With r²SCAN, we obtain for Na<sub>3</sub>PdAs<sub>3</sub> (space group C2/m, No. 12) a wavelength of the dip in R(λ) of 640 nm and a R at the reflectance dip of 28 %.

Calculations on LuNiH4 (space group Cmcm) with r²SCAN yield a wavelength of the dip in R(λ) of 610 nm and a R at the reflectance dip of 26 %.

With r²SCAN, we obtain for Sr<sub>2</sub>PdAu<sub>3</sub>Ge<sub>4</sub> (space group P-4m2, No. 115) a wavelength of the dip in R(λ) of 410 nm and a R at the reflectance dip of 37 %.

Calculations on Y<sub>3</sub>ScCSb<sub>2</sub> (space group Immm, No. 71) with r²SCAN yield a wavelength of the dip in R(λ) of 640 nm and a R at the reflectance dip of 29 %.

Calculations on BiAlS2 (space group P3m1) with r²SCAN+rVV10 yield a wavelength of the dip in R(λ) of 720 nm and a R at the reflectance dip of 21 %.

With r²SCAN, we obtain for La<sub>2</sub>YScP<sub>4</sub> (space group P2/m, No. 10) a wavelength of the dip in R(λ) of 570 nm and a R at the reflectance dip of 34 %.

Calculations on Y3NiRh (space group P21/m) with r²SCAN yield a wavelength of the dip in R(λ) of 420 nm and a R at the reflectance dip of 47 %.

With r²SCAN, we obtain for Ta<sub>3</sub>In (space group P4/mmm, No. 123) a wavelength of the dip in R(λ) of 520 nm and a R at the reflectance dip of 48 %.

With r²SCAN, we obtain for Y<sub>3</sub>Ga<sub>3</sub>AlGe<sub>2</sub> (space group P-62m, No. 189) a wavelength of the dip in R(λ) of 450 nm and a R at the reflectance dip of 55 %.

With r²SCAN, we obtain for BaInSn (space group P3m1) a wavelength of the dip in R(λ) of 560 nm and a R at the reflectance dip of 37 %.

Calculations on La6AgAu5 (space group Immm) with r²SCAN yield a wavelength of the dip in R(λ) of 700 nm and a R at the reflectance dip of 55 %.

With r²SCAN, we obtain for Pd<sub>3</sub>ScO<sub>6</sub> (space group Cmmm, No. 65) a wavelength of the dip in R(λ) of 420 nm and a R at the reflectance dip of 34 %.